{"formula": "α-NbO2", "case": "copper interstitial defect", "xc": "r2SCAN meta-GGA", "remark": "this charge state isn't settled", "distance from the Cu atom to its nearest neighbour, O (charge +3) [Å]": 1.97, "distance from the Cu atom to its nearest neighbour, O (charge +1) [Å]": 1.95, "distance from the Cu atom to its nearest neighbour, O (charge -1) [Å]": 1.96}
{"formula": "A-type La2O3", "case": "substitutional copper on the lanthanum site", "xc": "r2SCAN meta-GGA", "distance from the Cu atom to its nearest neighbour, O (charge +4) [Å]": 1.84, "displacement of the Cu atom from the lattice site (charge +4) [Å]": 0.99, "distance from the Cu atom to its nearest neighbour, O (charge +3) [Å]": 1.84, "displacement of the Cu atom from the lattice site (charge +3) [Å]": 1.03, "distance from the Cu atom to its nearest neighbour, O (charge +2) [Å]": 1.85, "displacement of the Cu atom from the lattice site (charge +2) [Å]": 1.02}